monoclinic YAu<sub>2</sub>(SO<sub>4</sub>)<sub>4</sub> (space group C2/m) by r²SCAN -> specific heat c<sub>v</sub> at 298 K 0.427 J g⁻¹ K⁻¹
tetragonal Rb<sub>2</sub>KScF<sub>6</sub> by r²SCAN -> ε(0) 7.8
monoclinic Pb<sub>2</sub>Ge(SeO<sub>3</sub>)<sub>4</sub> (space group P2<sub>1</sub>/c), T = 300 K by r²SCAN -> phononic part of the thermal conductivity for heat flow along the crystallographic a axis 1.6 W/(m·K), lattice thermal conductivity along the b axis 1.2 W/(m·K), phonon thermal conductivity parallel to c 1.7 W/(m·K)
1T-PtS<sub>2</sub> (space group P-3m1) by r2SCAN+rVV10 -> Δa/a<sub>0</sub> in percent at a ΔV/V<sub>0</sub> of 1% -0.02, percentage lattice strain Δc/c at 1% volume dilatation 1.03
CsDyCdSe3 (space group Cmcm) by r2SCAN+rVV10 -> average on-site force constant of Cs 26 N/m, average on-site force constant of Dy 104 N/m, average on-site force constant of Cd 107 N/m, average on-site force constant of Se 95 N/m
Zr2Pt2InSb (space group I-42d) by r2SCAN+SOC (remark: The undoped crystal's own electrons and holes change the coefficient by 10 μV/K or more up to 10¹⁹ per cm³ at 900 K, and the second set's often at heavier doping and lower temperature too. Those values hang on the gap, and on giving electrons and holes the same relaxation time. HSE06 gives these bands a gap of 1.16 eV) -> carrier concentration n = p in the undoped material at 600 K 1.7e+16 cm⁻³, carrier concentration n = p in the undoped material at 900 K 7.8e+17 cm⁻³
monoclinic La<sub>2</sub>Te<sub>4</sub>O<sub>11</sub> (space group C2/c), positive charge carriers (holes) by r2SCAN+SOC -> Seebeck coefficient S at room temperature and doping concentration 1e+18 cm⁻³ 577 μV K⁻¹, Seebeck coefficient S at room temperature and doping concentration 1e+19 cm⁻³ 379 μV K⁻¹, Seebeck coefficient S at room temperature and doping concentration 1e+20 cm⁻³ 188 μV K⁻¹, Seebeck coefficient S at room temperature and doping concentration 1e+21 cm⁻³ 41 μV K⁻¹
hexagonal Rb<sub>3</sub>W<sub>2</sub>Cl<sub>9</sub> (space group P6<sub>3</sub>/mmc) by r2SCAN+U+rVV10 -> dν/dP of the highest-wavenumber mode 10.1 cm-1/GPa, Grüneisen parameter of the highest-frequency mode 0.54, lowest mode gamma of vibrations at 50 cm-1 or higher 0.14, modulus of volume elasticity 18 GPa
CuAu-ordered Ga<sub>2</sub>AsP (space group P-4m2), positive charge carriers (holes) by HSE06+SOC -> Seebeck coefficient S at room temperature and doping concentration 1e+18 cm⁻³ 446 μV K⁻¹, Seebeck coefficient S at room temperature and doping concentration 1e+19 cm⁻³ 259 μV K⁻¹, Seebeck coefficient S at room temperature and doping concentration 1e+20 cm⁻³ 111 μV K⁻¹, Seebeck coefficient S at room temperature and doping concentration 1e+21 cm⁻³ 39 μV K⁻¹
tetragonal PtSe (space group P4<sub>2</sub>/mmc), n-type conduction by r2SCAN+SOC (remark: The undoped crystal's own electrons and holes change the coefficient by 10 μV/K or more up to 10¹⁸ per cm³ at 300 K, up to 10¹⁹ at 600 K and up to 10²⁰ at 900 K, and the second set's often at heavier doping and lower temperature too. Those values, of which some even have their sign reversed, hang on the gap, and on giving electrons and holes the same relaxation time. r2SCAN usually makes a gap too narrow. HSE06 gives these bands a gap of 1.07 eV) -> maximum PF/τ at room temperature with a Seebeck coefficient of at least 100 μV/K in magnitude 3.8 ×10¹⁰ W/(m K² s), maximum PF/τ at 600 K with a Seebeck coefficient of at least 100 μV/K in magnitude 11 ×10¹⁰ W/(m K² s), maximum PF/τ at 900 K with a Seebeck coefficient of at least 100 μV/K in magnitude 38 ×10¹⁰ W/(m K² s)
rhombohedral Ag<sub>2</sub>Cr<sub>3</sub>SbS<sub>8</sub> (space group R-3m), T = 300 K by r²SCAN -> cubic-to-harmonic force ratio in percent at classical thermal displacements 17, four-phonon percentage of the total scattering rate of heat-carrying phonons 8, percentage contribution of tunneling to thermal conductivity 3
half-Heusler ScPtBi by HSE06+SOC -> carrier concentration n = p in the undoped material at room temperature 3.4e+18 cm⁻³, carrier concentration n = p in the undoped material at 600 K 1.2e+19 cm⁻³, carrier concentration n = p in the undoped material at 900 K 2.7e+19 cm⁻³